Calculated properties

reaction TiCl4* + Al* → TiCl3* + AlCl* on Al-terminated γ-TiAl(110) / RPBE//rev-vdW-DF2 (remark: the saddle is only one stage's, and another may be higher; DFT didn't follow the whole path) / activation energy relative to the separately adsorbed reactants: 0.29 eV